formula	case	theory	remark	result
the reaction W(CH3)6* → W(CH3)5* + CH3* on Si-terminated tetragonal WSi2(112) precovered with 7.2 H per nm²	1.24 nm² cell	harmonic transition-state theory on RPBE//rev-vdW-DF2	may be too fast, as any rise to the separated fragments isn't counted; the reactant is unbound in this method, so this means little	log10 k_f(200 °C) in s⁻¹ 7.6; log10 k_f(300 °C) in s⁻¹ 8.6; log10 k_f(400 °C) in s⁻¹ 9.3
splitting of surface-bound (CH3)2NNH2 into surface-bound CH3N(CH2)NH2 and H on the iridium (111) surface already carrying 1.9 ethylcyclopentadienyl ligands per square nanometer	A = 1.61 nm²	harmonic transition-state theory on RPBE//rev-vdW-DF2	may be too fast, as any rise to the separated fragments isn't counted	log10 k_f(200 °C) in s⁻¹ 5.3; log10 k_f(300 °C) in s⁻¹ 6.6; log10 k_f(400 °C) in s⁻¹ 7.5
reaction H2* → 2 H* on Al-terminated γ-TiAl(110) precovered with 4.4 N(CH3)2 per nm²	A = 1.37 nm²	harmonic transition-state theory on rev-vdW-DF2	this method missed its lab check on clean surfaces' barriers; the saddle is mainly another motion than the bond's breaking	log10 k_f(200 °C) in s⁻¹ 4.1; log10 k_f(300 °C) in s⁻¹ 5.2; log10 k_f(400 °C) in s⁻¹ 6.0; log10 k_b (s⁻¹ per site, unit coverages) at 300 °C -5.1; log₁₀ of the reaction probability per gas-surface collision at 300 °C, without blocking by the layer -6.3
reaction of adsorbed Al(CH3) with adsorbed H to form adsorbed Al and adsorbed CH4 on Al-terminated Ni2Al3(10-11)	-	harmonic transition-state theory on rev-vdW-DF2	this method missed its lab check on barriers	log10 k_fwd (s⁻¹ per site, unit coverages) at 200 °C -6.1; log10 k_fwd (s⁻¹ per site, unit coverages) at 300 °C -2.7; log10 k_fwd (s⁻¹ per site, unit coverages) at 400 °C -0.4; log10 k_b (s⁻¹ per site, unit coverages) at 300 °C -1.5